Simulation summary

r²SCAN predicts that SiSn (Cm) (ε_biax = -0.75% in the (001) plane) has a theoretical Eg of 0.00 eV.
SevenNet-l3i5 (machine-learned potential) predicts that WHfCN (P3m1) has a shear modulus (VRH average) of 105.0 GPa, an E_Hill of 283.3 GPa, a C11 of 458.4 GPa, a C12 of 234.1 GPa, a C13 of 258.2 GPa and a C33 of 403.9 GPa.
r²SCAN gives MnLiSrAs2 (I-4m2) an average DOS within approximately ±0.2 eV of the Fermi level of 0.175 states/eV per atom, a spin polarization ratio near the Fermi energy of 93.20 % and a maximum spin magnetic moment on a single atom of 3.899 μ_B.
r²SCAN predicts that MnO2 (manganese(IV) oxide) (Fm-3m) has a magnetic moment of 1.00 μB/atom.
PBEsol gives In (indium metal) (R-3m) (remark: doubtful) an average DOS within approximately ±0.4 eV of the Fermi level of 0.454 states/eV per atom.
PBEsol gives Cu5In3O4 (Cm) (under 1.5 GPa pressure) (remark: doubtful) an average DOS within approximately ±0.4 eV of the Fermi level of 0.196 states/eV per atom.
PET-MAD-S 1.6 (machine-learned potential) predicts that Pd2CuSn (P21/m) has a shear modulus (VRH average) of 23.43 GPa and an E_Hill of 66.09 GPa.
PBE predicts that RuCoGeSi (P2_1) (remark: doubtful: the average over energy may be far from the value at the Fermi level itself, and can even change the other way) has a spin polarization ratio near the Fermi energy of -19.87 %.
PBEsol predicts that PbTiSr2O6 (P4/mmm) has a B0 of 148 GPa.
PET-OMat-S (machine-learned potential) predicts that NbN (niobium(III) nitride) (I4_1md) has a lowest Γ-point phonon frequency excluding acoustic modes (imaginary reported as negative) of 201.7 1/cm.
GW (G0W0 from PBE) gives Al5PAs4 (R3m) a theoretical Eg of 2.03 eV.
PET-OMAD-S (machine-learned potential) predicts that InGa2AlSb4 (Pm) has a B0 of 47 GPa.